Simulation summary

Calculations on the perovskite GdGaO$_{3}$ (100) surface with HSE06, as a correction to r²SCAN (remark: about 0.7 eV less on a face of like energy) yield an ionization potential from the HSE06 hybrid functional of 7.69 eV and an E$_{vac}$ − E$_{C}$ (HSE06) of 1.97 eV.
With HSE06, as a correction to r²SCAN, we obtain for the orthorhombic CaTiO$_{3}$ (121) surface an ionization potential from the HSE06 hybrid functional of 7.51 eV and an E$_{vac}$ − E$_{C}$ (HSE06) of 3.58 eV.